Simulation summary

a relaxation time of 10 fs in PBEsol gives Cs3Ag3Sb2 in R-3m (temperature: 600, doping: 19) a maximum n-type power factor at 600 K (τ = 10 fs) of 29.7 μW/(cm K²) and a p-type power factor maximised over carrier concentration at 600 K for a 10 fs scattering time of 30.7 μW/(cm K²).